Crystal, Case, Method, Remark, Transition-state energy referenced to the reactants at infinite separation [eV], Activation energy from the adsorbed state [eV], "ΔE_TS, inhibited minus uninhibited surface, each at its best site [eV]"
a-Si3N4 surface bearing 4.3 NH2 groups and 4.3 NH groups per nm², "reaction Ru(tmm)(CO)3 → Ru(tmm)(CO)2* + CO (Ru(tmm)(CO)3 = tricarbonyl(trimethylenemethane)ruthenium) at a full inhibitor layer of hexafluoroacetylacetone (enol) (bound by Hhfac + NH2* → C5HO2F6* + NH3; 1.7 per nm²), less one molecule per cell,, 1.16 nm² supercell", rev-vdW-DF2//r²SCAN+rVV10, not checked against measurements; an unconfirmed saddle; its edge-sharing tetrahedra may be unusually reactive; one patch of a glass that a learned potential made; the slab has a lower form, 1.22, 1.88, 0.24
bare (100) face of TiN, "reaction Mo(PhEt)2 → C16H19Mo* + H* (by C-H scission, on the surface's metal atoms; Mo(PhEt)2 = bis(ethylbenzene)molybdenum) at a full inhibitor layer of acetylacetone (enol) (bound by Hacac → C5H7O2* + ½ H2; 3.4 per nm²), less one molecule per cell,, 1.78 nm² supercell", rev-vdW-DF2//r²SCAN+rVV10, not checked against measurements; its electronic state is in doubt, 1.60, 2.22, 1.41